Calculated properties

## erbium manganite (ErMnO3) in P6_3cm, #185
r2SCAN+U results
shortest Mn–O distance: 1.87 Å
shortest Er–O distance: 2.25 Å

## Cl5 F1 Rb2 V1 in I4mm, #107
r2SCAN+U+rVV10 results
shortest V–F distance: 1.77 Å
shortest V–Cl distance: 2.28 Å
shortest Rb–Cl distance: 3.40 Å